Computed values

[DFT-r2SCAN] Sc-Pt-Ag-In compound Sc4PtAg2In (R-3m), (10-11) facet, terminated by a half-occupied layer of In over Sc: outward relaxation of surface In atoms relative to the slab center = -0.04 Å